Calculated properties

Crystal  Functional  Remark  Result
I41/a SrMoO4(101)/Fd-3m Ge(111) stack, coincidence cell 3  r2SCAN+rVV10 with HSE06 band edges  -  VBM of SrMoO4 relative to Ge -4.13 eV; CBM of SrMoO4 relative to Ge 0.383 eV
Fm-3m ZrO2(111) on Fd-3m Ge(111)  r2SCAN+rVV10  -  work of separation (WoS) 0.828 J m⁻²; minimum distance across the interface d_min 1.92 Å; interfacial dipole -0.534 eV
Ge/Ge0.65625Si0.34375 heterojunction, coherently strained to (110)-oriented Ge  HSE06 with spin–orbit coupling  -  CBM of Ge0.65625Si0.34375 relative to Ge -0.0372 eV; VBM of Ge relative to Ge0.65625Si0.34375 0.223 eV; calculated band gap Eg of Ge 0.716 eV; calculated band gap Eg of Ge0.65625Si0.34375 0.902 eV
P63/mmc Al5C3N(0001) on P21/c SrBiO3(011)  r2SCAN+rVV10  -  work of separation (WoS) 1.01 J m⁻²; minimum distance across the interface d_min 1.80 Å; interfacial dipole 0.982 eV
P42/nmc HfO2(100) on R-3 MgTiO3(10-14)  r2SCAN+rVV10  -  work of separation (WoS) 2.11 J m⁻²; minimum distance across the interface d_min 2.01 Å; interfacial dipole -0.851 eV
I-42d MgGeAs2(110) on P-4m2 AlInP2(100) [zincblende (110)]  r2SCAN+rVV10  -  work of separation (WoS) 1.81 J m⁻²; minimum distance across the interface d_min 2.37 Å; interfacial dipole -0.319 eV
R-3m GeSb2Te4(0001) on Fm-3m Na2Se(111)  r2SCAN+rVV10  -  work of separation (WoS) 0.254 J m⁻²; minimum distance across the interface d_min 3.22 Å; interfacial dipole 0.488 eV
Pm-3m HoHg(110) on R-3m Bi2Se3(0001)  r2SCAN+rVV10  this method failed a lab check: work of separation  work of separation (WoS) 1.59 J m⁻²
F-43m TbNiSb(100) on Pm-3m SrTiO3(100), coincidence cell 2  r2SCAN+rVV10  -  work of separation (WoS) 1.72 J m⁻²; minimum distance across the interface d_min 1.82 Å; interfacial dipole -0.142 eV
Rh(001) in contact with BeO(11−20)  r2SCAN+rVV10  -  interface distance d_int 2.14 Å
Pnma Sr2Si(100) on R-3m SrCN2(11-20)  r2SCAN+rVV10 with HSE06 band edges  -  VBM of Sr2Si relative to SrCN2 3.19 eV; CBM of Sr2Si relative to SrCN2 -0.426 eV
Pnma Ca2Si(011) on F-43m TiPtGe(110)  r2SCAN+rVV10  -  work of separation (WoS) 2.23 J m⁻²; minimum distance across the interface d_min 2.52 Å; interfacial dipole -2.01 eV
P63/mmc Na3P(10-10) covered by Pm-3m YB6(111)  r2SCAN+rVV10 with HSE06 band edges  this method failed a lab check: a barrier's change between two metals on one substrate  electron Schottky barrier -0.176 eV; hole Schottky barrier 1.33 eV
I41md NbP(101) on P63/mmc Zr(10-11)  r2SCAN+rVV10  -  work of separation (WoS) 5.15 J m⁻²; minimum distance across the interface d_min 2.62 Å; Φ(NbP) − Φ(Zr) 1.71 eV
R-3m PtCoO2(11-20) on Cmc21 Si2N2O(010), coincidence cell 2  r2SCAN+rVV10  -  minimum distance across the interface d_min 1.69 Å; interfacial dipole -1.08 eV
Fm-3m CoSi2(111) on P213 RhSi(100), coincidence cell 3  r2SCAN+rVV10  -  work of separation (WoS) 2.75 J m⁻²; minimum distance across the interface d_min 2.25 Å; Φ(CoSi2) − Φ(RhSi) 0.614 eV
Pmc21 AlInN2(110) [wurtzite (10-10)] on Pnma Cs2S(101)  r2SCAN+rVV10 with HSE06 band edges  -  VBM of AlInN2 relative to Cs2S -1.19 eV; CBM of AlInN2 relative to Cs2S -1.89 eV
P63/mmc Tb(10-11) on P63/mmc Ru2B3(10-12)  r2SCAN+rVV10  -  work of separation (WoS) 4.09 J m⁻²; minimum distance across the interface d_min 2.50 Å; Φ(Tb) − Φ(Ru2B3) -1.83 eV
GaN covered by a-Zr0.9Ge0.1O2  dielectric-dependent PBE0  a learned potential made the glass  calculated insulator band gap 5.48 eV
I4/mcm W5Si3(100) on R-3c AlF3(01-12)  r2SCAN+rVV10  -  minimum distance across the interface d_min 2.02 Å; interfacial dipole -1.42 eV
ML Bi2Te3/ZrC(100) interface  r2SCAN+rVV10  -  unrelaxed separation energy per unit area 0.536 J m⁻²; vertical distance between the monolayer and the surface 3.05 Å; contact work function 4.01 eV; vacuum level shift on adding the 2D layer 0.289 eV
P-3m1 ZrS2(0001)/F-43m SiC(110) stack, coincidence cell 3  r2SCAN+rVV10 with HSE06 band edges  -  VBM of ZrS2 relative to SiC 0.703 eV; CBM of ZrS2 relative to SiC 0.150 eV
C2/m Lu2Si2O7(010)/R-3m RbHoSe2(0001) stack  r2SCAN+rVV10 with HSE06 band edges  4f levels left out  VBM of Lu2Si2O7 relative to RbHoSe2 -2.41 eV; CBM of Lu2Si2O7 relative to RbHoSe2 1.75 eV
bilayer with Ca(OH)2 on top of BiBrTe  r2SCAN+rVV10  -  binding energy Eb 11.1 meV/Å²; vertical distance between the layers 2.49 Å; interfacial dipole -0.175 eV
Pm-3m TmMg(110) on P-3m1 Ge2Sb2Te5(0001)  r2SCAN+rVV10  -  minimum distance across the interface d_min 2.67 Å; interfacial dipole -0.466 eV
P63/mmc LaSeF(10-10) on P21/c HfO2(111)  r2SCAN+rVV10  -  work of separation (WoS) 0.875 J m⁻²; minimum distance across the interface d_min 2.02 Å; interfacial dipole -0.256 eV
CaSi deposited on Ge(110)  r2SCAN with HSE06 band edges  -  electron Schottky barrier 0.578 eV; hole Schottky barrier 0.0750 eV
Pnnm PtO2(010) on R-3m MgB9N(01-15)  r2SCAN+rVV10  -  work of separation (WoS) 5.20 J m⁻²; minimum distance across the interface d_min 1.36 Å; interfacial dipole 2.09 eV
Fd-3m LaMg2(110) on P4mm PbTiO3(210)  r2SCAN+rVV10 with HSE06 band edges  this method failed a lab check: a barrier's change between two metals on one substrate  electron Schottky barrier 0.410 eV; hole Schottky barrier 2.45 eV
β-Ga1.75In0.25O3/β-Ga1.75Al0.25O3 heterojunction, coherently strained to (010)-oriented β-Ga1.75Al0.25O3  a dielectric-dependent hybrid with spin–orbit coupling  -  CBM of β-Ga1.75Al0.25O3 relative to β-Ga1.75In0.25O3 0.481 eV; calculated band gap Eg of β-Ga1.75In0.25O3 4.88 eV; calculated band gap Eg of β-Ga1.75Al0.25O3 5.31 eV
P-3m1 Sb2Te(0001) on Fd-3m La2Zr2O7(110)  r2SCAN+rVV10  this method failed a lab check: work of separation  work of separation (WoS) 0.280 J m⁻²
Pmc21 AlGaN2(100) [wurtzite (11-20)] on R-3c Fe2O3(01-12)  r2SCAN+rVV10  -  work of separation (WoS) 3.24 J m⁻²; minimum distance across the interface d_min 1.80 Å; interfacial dipole -0.168 eV